Formula; Space group; System; Method; Result; expt.
rhombohedral GST-124; R3m; ε_biax = +3% in the (0001) plane; rev-vdW-DF2; "lattice parameter along the a axis 4.407 Å; lattice parameter c 39.98 Å; D_calc 6.123 g/cm^3; mean NN distance 3.023 Å; shortest center-to-vertex distance in the Sb coordination polyhedron 3.041 Å; distance from antimony to the furthest atom in its first coordination sphere 3.237 Å"; unstrained GeSb2Te4 (stable, layered, R-3m): density 6.467 g/cm³ (calculated from lattice parameters)
Cd3Zn3SeTe5; Cm; -; DFT (PBEsol); "lattice parameter along the a axis 22.87 Å; lattice constant b 4.386 Å; lattice parameter c 7.612 Å; D_calc 5.766 g/cm^3; mean NN distance 2.632 Å; lattice parameter β (conventional cell) 109.4 °"; -